Computed values

| crystal | space group | system | method | remark | IP [eV] |
|---|---|---|---|---|---|
| STeW | - | neutral S vacancy defect (VS) in a sheet, 36-atom cell | HISS | - | 5.4 |
| Cs2CaClI3 | Immm | (100) surface, 10.7 Å film | WC | - | 5.4 |
| monoclinic AuCdKS2 (010) surface | P2/c | 5.3 Å film | vdW-DF-C09 | - | 4.7 |
| orthorhombic Pb2SSe2Sn (100) surface | Imm2 | 8.5 Å film | r2SCAN | - | 4.6 |
| tetragonal ordered CdS0.2Se0.8 (100) surface | I-4 | 4.8 Å film | HSE06 | - | 6.5 |
| Tl2ReCl2Br4 | C2/m | (001) surface, 5.9 Å film | optB88-vdW | not the ground state | 5.7 |
| monoclinic Br2O2Pb4S (010) surface | C2/m | 4.1 Å film | HSE06 | - | 5.6 |
| rhombohedral In5N3P2 (11-20) surface | R3m | 3.7 Å film | r2SCAN | - | 5.5 |
| CaPb2Te3 | Immm | (010) surface, 12.8 Å film | HSE12 | - | 4.9 |
| YInV2O8 | I-4m2 | (100) surface, 7.0 Å film | HSE06 | - | 8.4 |
| ClOSc | - | nanosheet | LDA | - | 8.5 |
| I2In | - | thin film exposing the (001) face, about 11 Å thick | HSE12 | - | 6.5 |
| monoclinic Mo3S5Se5W2 | Cm | nanosheet, 1 layer | optB88-vdW | doubtful | 5.8 |
| Zn2CdO3 | Cmc21 | (110) surface, 10.1 Å film | PBEsol+D3 | - | 5.8 |
| rhombohedral CuF6Pb (11-20) surface | R-3 | 10.8 Å film | r2SCAN | - | 8.3 |
| cubic HfSeTe (100) surface | F-43m | 9.7 Å film | MS-PBEl | - | 4.9 |